Simulation summary

Ti4CN3 (Pm-3m), dilute Co solute
functional: r2SCAN
remark: it replaces Ti; with a chemical potential of -2.13 eV for the replaced atom
heat of solution with respect to the pure elemental solute: 1.71 eV

Ru5Si3 (Pbam), dilute substitutional B on the Si site
functional: r2SCAN
remark: with a chemical potential of -1.32 eV for the replaced atom
heat of solution with respect to the pure elemental solute: 0.03 eV

Sr2RhO4 (I41/acd), dilute Cu impurity
functional: r2SCAN
remark: it replaces Rh; with a chemical potential of -1.2 eV for the replaced atom
heat of solution with respect to the pure elemental solute: -0.04 eV

omega-phase Zr, dilute Cu impurity
functional: r2SCAN
remark: it replaces Zr
heat of solution with respect to the pure elemental solute: 0.55 eV
enthalpy of solution at saturation: 0.94 eV
ΔV: -9.6 Å³ per solute atom

Zr2TaRu5Si2 (P4/mbm), dilute As solute
functional: r2SCAN
remark: it replaces Si; with a chemical potential of -1.73 eV for the replaced atom
heat of solution with respect to the pure elemental solute: -0.47 eV

NbVP (Pnma), dilute Ta impurity
functional: r2SCAN
remark: it replaces Nb; with a chemical potential of -1.03 eV for the replaced atom
heat of solution with respect to the pure elemental solute: -0.80 eV

L12 NiPt3, dilute Cu impurity
functional: r2SCAN
remark: it replaces Ni; with a chemical potential of -0.31 eV for the replaced atom
heat of solution with respect to the pure elemental solute: -0.53 eV

Ni3Rh3S8 (R-3m), dilute Pd solute
functional: r2SCAN
remark: it replaces Ni; with a chemical potential of -0.58 eV for the replaced atom
heat of solution with respect to the pure elemental solute: -0.24 eV